Simulation summary

formula; space group; theory; remark; ZrTi3O8–ZrHf3O8 mixing energy (C222 endmembers as reference) [meV atom⁻¹]
ordered Zr0.25Hf0.5Ti0.25O2; #21; PBE+U; -; 8.399
ordered Zr0.25Hf0.25Ti0.5O2; #21; LDA+U; doubtful: it includes the strain energy of another functional's geometry; 8.127